Calculated properties

At the transition-state theory on rev-vdW-DF2//r2SCAN+rVV10 level, the reaction [CHO2]* + Ru(EtCp)2 → EtCp* + [CHO2]Ru(EtCp) (Ru(EtCp)2 = bis(ethylcyclopentadienyl)ruthenium) at a full inhibitor layer of HCOOH (bound by HCOOH + OH* → CHO2* + H2O; 1.4 per nm²), less one molecule per cell, on SiOCH, modeled as methylated amorphous SiO2 with 2.8 Si-CH3 and 1.4 OH per nm² (at a gas pressure of 10 Pa, in a 1.45 nm² simulation cell) (remark: not checked against measurements; from a constrained structure, not a true saddle; one patch of a glass that a learned potential made; the slab may have a lower form; with estimated vibrations) shows a log10 of the net rate per site in s⁻¹ at 150 °C, ignoring competing reactions of -34.5, a log10 of the net rate per site in s⁻¹ at 250 °C, ignoring competing reactions of -28.2 and a log10 of the net rate per site in s⁻¹ at 350 °C, ignoring competing reactions of -23.8.